the gas-phase reaction InH3 + H2O → InH2(OH) + H2
functional: CCSD(T)//PBE0-D3(BJ)
remark: not checked against measurements
ΔrH(298 K): -29.3 kJ mol⁻¹

breakdown of RuO(OH) already adsorbed on ruthenium (0001) into RuO* and OH*
functional: harmonic transition-state theory on optB88-vdW//rev-vdW-DF2
remark: the same calculation in rev-vdW-DF2 missed its lab check on barriers
log10 k$_{fwd}$ (s⁻¹) at 200 °C: 5.3
log10 k$_{fwd}$ (s⁻¹) at 300 °C: 6.7
log10 k$_{fwd}$ (s⁻¹) at 400 °C: 7.6
log10 of the backward rate constant in site⁻¹ s⁻¹ at 300 °C and unit coverages: 8.4

amorphous SiO2 with 4.1 OH per nm², reaction [C2H3O2]* + Ru(EtCp)(dmpd) → dmpd* + [C2H3O2]Ru(EtCp) (Ru(EtCp)(dmpd) = (2,4-dimethylpentadienyl)(ethylcyclopentadienyl)ruthenium) at a full inhibitor layer of acetic acid (bound by AcOH + OH* → C2H3O2* + H2O; 3.4 per nm²), less one molecule per cell,, 1.45 nm² cell, gas at 10 Pa
functional: transition-state theory on ωB97M-V//r2SCAN+rVV10
remark: not checked against measurements; a higher saddle may lie on the way; from a constrained structure, not a true saddle; one patch of a glass that a learned potential made; the slab has a lower form; with estimated vibrations
common logarithm of the forward reaction rate coefficient (per second, from the adsorbed state) at 250 °C: -27.6

low-density amorphous InGaZnO$_4$ (5.53 g/cm³), Zn atom (bonded to 4 O; 2.54 Å from the defect) at interstitial H (charge -1; as H on metal; nearest metals Zn at 1.6 Å, Zn at 1.7 Å, Zn at 2.5 Å, Zn at 2.9 Å and Zn at 3.1 Å)
functional: HSE06 on r2SCAN geometries
remark: such values missed their lab check; a learned potential made the glass; usually not the lowest form at this charge; includes a lasting rearrangement of the glass; the sign means little, as η is near 1
⁶⁷Zn NMR quadrupolar coupling parameter C_Q: -27.7 MHz

Pt(cyclo[CH2CH2CHCHCH2CHCHCH]) adsorbed on Si-terminated PtSi(011) (axes b < a < c)
functional: RPBE//rev-vdW-DF2
remark: the same calculation in rev-vdW-DF2 missed its lab check
formation energy referenced to solid Pt and gas-phase CH$_4$ and H$_2$: 8.75 eV

reaction Al(CH3CH(CH2)CH3)2I* → Al(CH3CH(CH2)CH3)I* + CH3CH(CH2)CH3* on Al-terminated θ-CuAl2(001)
functional: RPBE//rev-vdW-DF2
remark: an earlier saddle may be higher; no saddle was found on the path
barrier along the proposed path, relative to the adsorbed reactant: 0.21 eV
peak energy of the proposed reaction pathway with respect to the gaseous reactant: -0.03 eV

cubic Cu$_2$InZr (space group Fm$\bar{3}$m), r2SCAN-optimized geometry
functional: LAK
ballistic-limit conductance per cross-sectional area, current crossing the (001) plane: 0.527 ×10¹⁵ S/m²
ballistic-limit conductance per cross-sectional area, current crossing the (110) plane: 0.562 ×10¹⁵ S/m²
ballistic-limit conductance per cross-sectional area, current crossing the (111) plane: 0.598 ×10¹⁵ S/m²

gaseous Al2(C7H10NO)2(Me)4 (C7H10NO has SMILES [O-]N=C1CC2CCC1C2), from the crystal with space group C2/c, 2 formula units per primitive cell
functional: rev-vdW-DF2
μ: 0.00 D
mean bond length ⟨d(Al–O)⟩: 1.821 angstrom
mean bond length ⟨d(Al–N)⟩: 1.988 angstrom
mean bond length ⟨d(Al–C)⟩: 1.972 angstrom

monoclinic (P21/c) ZrO$_2$ with Sc on 3.12% of cation sites and F on 1.56% of anion sites, fully relaxed Zr$_{31}$ScO$_{63}$F supercell, one special quasi-random structure
functional: DFT-PBEsol
remark: not checked against measurements
mean optical dielectric constant: 5.26

an isolated pair of neutral Ne and Cs atoms, lowest electronic state found, the interaction energy over the bare nuclei's repulsion
functional: scalar-relativistic r2SCAN
remark: not checked against measurements
screening function Φ(R = 0.2 Å): 0.246
screening function Φ(R = 0.25 Å): 0.189
screening function Φ(R = 0.3 Å): 0.151
screening function Φ(R = 0.4 Å): 0.0998
screening function Φ(R = 0.45 Å): 0.0812
screening function Φ(R = 0.5 Å): 0.0668

clean (100)-oriented TiN surface, MoO2Cl2 adsorbed on a full inhibitor layer of butanal (bound by butanal → C4H7O* + ½ H2; 5.6 per nm²), lateral cell area: 1.78 nm²
functional: r2SCAN+rVV10
remark: it binds more strongly between the inhibitors
shortest distance from the molecule's Mo to an inhibitor's H: 3.27 angstrom
height of the precursor Mo atom above the topmost heavy atom of the undisturbed layer: 0.5 angstrom
net charge of the adsorbed molecule by Bader charge analysis: -0.32 e

c-elemental silicon, H interstitial complexed with an O interstitial (H$_\text{i}$–O$_\text{i}$), charge 0, spin 1/2, about Cs symmetry, nucleus: Si with 4 Si at 2.35 to 2.36 Å, 3.51 Å from the atom with the most spin, mean of 2 alike
functional: PBEsol on HSE06 geometries
remark: this charge is never the stable one; probably depends on the cell's size
site spin magnetisation (Voronoi-cell integration): 0.019 electrons

gas-phase dissociative ionization e⁻ + MgCl(OtBu) → MgCl⁺ + OtBu + 2 e⁻
functional: r2SCAN-D4//ωB97X-D3(BJ)
remark: not checked against measurements
thermodynamic energy threshold E$_{thr}$ at 0 K: 11.66 eV

isolated Si⁰–Cl⁰ atom pair, lowest-lying state found, central collision (b = 0), energy in the centre-of-mass frame
functional: scalar-relativistic r2SCAN
remark: not checked against measurements
minimum internuclear distance at a collision energy of 1 eV: 1.543 angstrom
minimum internuclear distance at a collision energy of 3 eV: 1.489 angstrom
minimum internuclear distance at a collision energy of 10 eV: 1.363 angstrom
minimum internuclear distance at a collision energy of 30 eV: 1.180 angstrom
minimum internuclear distance at a collision energy of 100 eV: 0.904 angstrom
minimum internuclear distance at a collision energy of 300 eV: 0.636 angstrom

2H-WS2 (P63/mmc) with P on 1.56% of the S sites (5.7×10²⁰ cm⁻³), bulk layered crystal, periodic array of neutral dopants, at the undoped r2SCAN+rVV10 lattice, no spin-orbit coupling
functional: LAK on r2SCAN+rVV10 geometries
remark: not checked against measurements
Fermi level position below the VBM in a rigid-band model of the undoped host with the same number of holes: 0.368 eV
Fermi-level density of states N(E$_F$) for the same number of holes in rigid host bands: 2.6e+21 per eV per cm³

Σ31 (51-60) twin boundary in WC-type TaN
functional: DFT-r2SCAN
remark: not checked against measurements; a lower structure may exist
work of separation relative to the crystal's relaxed free surfaces: 3.87 J m⁻²